* N on O's site in amorphous InGaZnO4 (cooled at 3 K/ps), mean over sites: HISS (remark: a learned potential made the glass; not checked against measurements, and a related check on crystals missed; a single hole may be bound too weakly) effective correlation energy U 0.24 eV